Calculated properties

HSE06 gives Fe at the Zn position (Fe_{Zn}) in MgSe8Zn7 (F-43m, cubic) (ordered alloy, 24g Wyckoff site, 4-fold Se coordination, average bond length 2.46 Å) a closest iron–selenium distance, charge state +1 of 2.41 Å, an iron displacement from the lattice site in the +1 charge state of 0.01 Å, a closest iron–selenium distance, charge state 0 of 2.47 Å and an iron displacement from the lattice site in the 0 charge state of 0.01 Å. DD-RSH-CAM gives an interstitial Fe atom (Fe_{i}) in MgSe2Zn (P-4m2, tetragonal) (chemically ordered alloy) a closest iron–selenium distance, charge state +2 of 2.51 Å and a closest iron–selenium distance, charge state +1 of 2.40 Å.